With r2SCAN+rVV10, we obtain for a sheet of Mg2CoBr6 in P-31m (2 layers) an ionization potential of 6.91 eV.

With HSE, we obtain for the (010) surface of Ca2AlGeAs in P21/m (4.2 Å film) an ionization potential of 3.66 eV.